Simulation summary

HSE06 hybrid DFT gives Cr on Ga's site in Ga3AlP4 (space group P-43m) (an ordered alloy) (remark: less sure for a partly filled d or f shell; this method missed its lab check) a (+/0) charge transition level above the VBM of 0.42 eV, a (+/0) charge transition level below the CBM of 1.87 eV, a (0/-) charge transition level above the VBM of 0.97 eV and a (0/-) charge transition level below the CBM of 1.32 eV.
r2SCAN+rVV10 with HSE06 band edges predicts that interstitial N in rhombohedral Bi2Se3 (space group R-3m) (remark: a lower state may be missing; spin-orbit coupling matters here, and is left out; this method missed its lab check) has a (+/-) charge transition level above the VBM of 0.30 eV and a (+/-) charge transition level below the CBM of 0.51 eV.
HSE06 hybrid DFT predicts that a defect pair of substitutional Zn on the In site and a H interstitial defect in c-In2O3 (on the In site with 6 O neighbours at a mean 2.19 Å, net spin 1 μB at charge +1 and 0 μB at charge 0, in a metastable form at charge +1) (remark: the host itself traps this carrier about as well) has a (+/0) charge transition level above the VBM of 0.29 eV and a (+/0) charge transition level below the CBM of 2.32 eV.
HSE06 hybrid DFT gives a Pt interstitial defect in MgAl2O4 spinel (space group Fd-3m) (remark: a lower state may be missing; spin-orbit coupling matters here, and is left out; less sure for a partly filled d or f shell; the host's gap may be too narrow; the guest may have taken a host atom's site; this method missed its lab check) a (4+/2+) charge transition level above the VBM of 2.26 eV, a (4+/2+) charge transition level below the CBM of 4.92 eV, a (0/2-) charge transition level above the VBM of 5.74 eV and a (0/2-) charge transition level below the CBM of 1.45 eV.
HISS predicts that a defect pair of substitutional vanadium on the Si site and the Si vacancy in 4H-SiC (on the hexagonal site of Si and the quasi-cubic site of Si, net spin 0 μB at charge +1 and 1 μB at charge 0, in a metastable form at charge +1) (remark: the same atoms are lower as another defect; the spin is unsure; may be a broken-symmetry spin state; this method missed its lab check) has a (+/0) charge transition level above the VBM of 0.11 eV and a (+/0) charge transition level below the CBM of 3.57 eV.
DD-RSH-CAM predicts that substitutional B on the Mg site in tetragonal ordered Mg0.5Zn0.5Se (space group P-4m2) (an ordered alloy) (remark: this method missed its lab check) has a (+/-) charge transition level above the VBM of 3.49 eV and a (+/-) charge transition level below the CBM of 0.26 eV.
r2SCAN+rVV10 with HSE06 band edges gives substitutional Si on the Te site in rhombohedral Bi3SbTe6 (space group R-3m) (an ordered alloy, on the 6c site with 3 Bi neighbours at a mean 3.07 Å) (remark: a charge may not be stable; spin-orbit coupling matters here, and is left out; this method missed its lab check) a (4+/0) charge transition level above the VBM of 0.13 eV and a (4+/0) charge transition level below the CBM of 0.57 eV.
G₀W₀@r2SCAN + r2SCAN relaxation energies gives Se on F's site in rutile MgF2 (space group P42/mnm) (remark: a charge may not be stable; an unsure finite-size correction; the carriers may be the host's own; the host's gap may be too narrow; not converged with the cell's size; not checked against measurements) a (5+/4+) charge transition level above the VBM of 1.85 eV.
HSE06 + a hydrogenic model with r2SCAN's band mass gives substitutional K on the Pb site in galena (PbS) (remark: spin-orbit coupling matters here, and is left out; this method missed its lab check) a (0/-) charge transition level above the VBM of 0.00 eV and a (0/-) charge transition level below the CBM of 0.80 eV.
r2SCAN with HSE06 band edges predicts that substitutional Pt on the Ti site in tetragonal BaTiO3 (space group P4mm) (remark: the perfect host is probably unstable at 0 K; spin-orbit coupling matters here, and is left out; less sure for a partly filled d or f shell; a charge may not be stable; the host's gap is unsure) has a (2+/+) charge transition level above the VBM of 0.78 eV, a (2+/+) charge transition level below the CBM of 2.52 eV, a (+/0) charge transition level above the VBM of 0.90 eV, a (+/0) charge transition level below the CBM of 2.41 eV, a (0/-) charge transition level above the VBM of 2.55 eV and a (0/-) charge transition level below the CBM of 0.76 eV.
DD-RSH-CAM predicts that a W interstitial defect in cubic ordered AlSb0.75As0.25 (space group P-43m) (an ordered alloy) (remark: a lower state may be missing; spin-orbit coupling matters here, and is left out; less sure for a partly filled d or f shell; this method missed its lab check) has a (2+/+) charge transition level above the VBM of 0.38 eV, a (2+/+) charge transition level below the CBM of 1.09 eV, a (+/0) charge transition level above the VBM of 0.78 eV and a (+/0) charge transition level below the CBM of 0.69 eV.
r2SCAN meta-GGA gives F on N's site next to Mn on Ga's site in wurtzite GaN (space group P63mc) (net spin 4 μB at charge 0 and 5 μB at charge -1) (remark: one charge is never the lowest (negative U); may be a broken-symmetry spin state; it has rearranged away from the named sites; this method missed its lab check) a (0/-) charge transition level above the VBM of 2.35 eV and a (0/-) charge transition level below the CBM of 0.02 eV.
r2SCAN with HSE06 band edges predicts that a B interstitial defect in monoclinic ZrO2 (remark: a lower state may be missing; the host's gap may be too narrow) has a (-/3-) charge transition level above the VBM of 4.67 eV and a (-/3-) charge transition level below the CBM of 0.54 eV.
HISS predicts that N on O's site next to interstitial H in α-quartz SiO2 (space group P3221) (net spin 1 μB at charge -1 and 0 μB at charge -2, in a metastable form at charge -2) (remark: one charge is never the lowest (negative U); the pair isn't bound at some charges; this method missed its lab check) has a (-/2-) charge transition level above the VBM of 7.00 eV and a (-/2-) charge transition level below the CBM of 1.97 eV.
r2SCAN meta-GGA predicts that substitutional Fe on the Hf site in ordered Hf0.5Zr0.5O2 (space group Pc) (net spin 5 μB at charge +1 and 6 μB at charge 0) (remark: the same atoms are lower as another defect; the spin is unsure; the host itself traps this carrier about as well; this method missed its lab check) has a (+/0) charge transition level above the VBM of 0.50 eV and a (+/0) charge transition level below the CBM of 3.97 eV.
HSE06 hybrid DFT predicts that substitutional Co on the Hf site in hafnon (HfSiO4) (net spin 4 μB at charge -1 and 3 μB at charge -2) has a (-/2-) charge transition level above the VBM of 2.52 eV and a (-/2-) charge transition level below the CBM of 4.72 eV.
HSE06 hybrid DFT gives substitutional Sc on the La site in hexagonal La2O3 (net spin 1 μB at charge +1 and 0 μB at charge 0) (remark: the host itself traps this carrier about as well) a (+/0) charge transition level above the VBM of 0.58 eV and a (+/0) charge transition level below the CBM of 4.66 eV.
HISS gives B on N's site in h-BN (space group P63/mmc) (net spin 1 μB at charge +1 and 0 μB at charge 0) (remark: this method missed its lab check) a (+/0) charge transition level above the VBM of 0.70 eV and a (+/0) charge transition level below the CBM of 5.56 eV.
r2SCAN+rVV10+SOC predicts that S-substitutional Sc in freestanding ML 2H-MoS2 (remark: such values missed their lab check) has a (+/0) charge transition level above the VBM of 0.27 eV, a (+/0) charge transition level below the CBM of 1.46 eV, an ε(+1/0) − E_vac of -5.85 eV, a (0/-) charge transition level above the VBM of 1.41 eV, a (0/-) charge transition level below the CBM of 0.32 eV and an ε(0/-1) − E_vac of -4.71 eV.
PBEsol on r2SCAN geometries gives an extra W atom in amorphous Zr2Al2O7 (mean over cells' lowest sites) (remark: not checked against measurements; a learned potential made the glass) a (6+/5+) charge transition level above the VBM of 1.75 eV, a (5+/3+) charge transition level above the VBM of 1.99 eV, a (3+/2+) charge transition level above the VBM of 2.28 eV and a (2+/+) charge transition level above the VBM of 2.66 eV.
PBEsol on r2SCAN geometries gives an added Ga atom in a-Al3O3N (mean over cells' lowest sites) (remark: not checked against measurements; a learned potential made the glass) a (3+/+) charge transition level above the VBM of 1.19 eV.
HSE06 hybrid DFT gives an Au interstitial defect in Aurivillius-phase SrBi2Ta2O9 (space group Cmc21) (remark: a lower state may be missing; spin-orbit coupling matters here, and is left out; less sure for a partly filled d or f shell; an unsure finite-size correction; the host's gap is unsure; this method missed its lab check) a (5+/3+) charge transition level above the VBM of 0.85 eV and a (5+/3+) charge transition level below the CBM of 2.91 eV.
r2SCAN+rVV10 with HSE06 band edges + a hydrogenic model with r2SCAN's band mass predicts that substitutional Cd on the Sb site in rhombohedral Sb2Te3 (space group R-3m) (remark: an unsure finite-size correction; spin-orbit coupling matters here, and is left out; this method missed its lab check) has a (0/-) charge transition level above the VBM of 0.00 eV and a (0/-) charge transition level below the CBM of 0.43 eV.
DD-r2SCAN gives a defect pair of a substitutional P impurity and a substitutional P impurity in Ge (net spin 0 μB at charge +2 and 1 μB at charge +1) (remark: the pair isn't bound at some charges) a (2+/+) charge transition level above the VBM of 0.10 eV and a (2+/+) charge transition level below the CBM of 0.60 eV.
r2SCAN with HSE06 band edges + a polaron self-interaction correction gives substitutional Zr on the In site in cubic ordered In0.25Al0.75P (space group P-43m) (an ordered alloy) (remark: less sure for a partly filled d or f shell; the host's gap may be too narrow; this method missed its lab check) a (+/0) charge transition level above the VBM of 1.65 eV and a (+/0) charge transition level below the CBM of 0.76 eV.
HSE06 hybrid DFT predicts that substitutional Sr on the Ga site in GaSb (remark: an unsure finite-size correction; spin-orbit coupling matters here, and is left out; a charge may not be stable; not checked against measurements) has a (0/-) charge transition level above the VBM of 0.13 eV and a (0/-) charge transition level below the CBM of 0.75 eV.
DD-PBE0 on r2SCAN geometries gives an added Co atom in a-Si4O5N2 (mean over cells' lowest sites) (remark: not checked against measurements; a learned potential made the glass; charge or spin leaves the guest in some cells; an electronic state is unsure; inside a band) a (3+/2+) charge transition level above the VBM of -0.34 eV.
r2SCAN+rVV10 predicts that gold adatom on a single layer of MoSi2N4 in vacuum, with no substrate (remark: such values missed their lab check) has a (+/0) charge transition level above the VBM of -0.19 eV, a (+/0) charge transition level below the CBM of 2.10 eV, an ε(+1/0) − E_vac of -5.66 eV, a (0/-) charge transition level above the VBM of 1.06 eV, a (0/-) charge transition level below the CBM of 0.84 eV and an ε(0/-1) − E_vac of -4.41 eV.
G₀W₀@r2SCAN + r2SCAN+rVV10 relaxation energies predicts that a Ti interstitial defect in orthorhombic Sb2S3 (remark: a lower state may be missing; less sure for a partly filled d or f shell; a charge may not be stable; the guest may have taken a host atom's site; not converged with the cell's size; not checked against measurements) has a (0/2-) charge transition level above the VBM of 1.59 eV.
HSE06 on r2SCAN geometries predicts that a-SiOₓ with x = 1.75 and one extra In atom (mean over cells' lowest sites) (remark: not checked against measurements; the glass is a bond-switching model; a charge between them is left out, as it didn't stay on the guest) has a (3+/+) charge transition level above the VBM of 0.63 eV.
G₀W₀@r2SCAN + r2SCAN relaxation energies gives substitutional W on the Ga site in cubic ordered Ga0.875Al0.125As (space group F-43m) (an ordered alloy, on the 4a site with 4 As neighbours at a mean 2.46 Å) (remark: spin-orbit coupling matters here, and is left out; less sure for a partly filled d or f shell; not converged with the cell's size; not checked against measurements) a (0/-) charge transition level above the VBM of 1.42 eV.
r2SCAN with HSE06 band edges gives Re on Y's site in YAl3N4 (space group Cm) (an ordered alloy) (remark: spin-orbit coupling matters here, and is left out; less sure for a partly filled d or f shell; a charge may not be stable; the host's gap may be too narrow) a (0/2-) charge transition level above the VBM of 3.51 eV and a (0/2-) charge transition level below the CBM of 0.20 eV.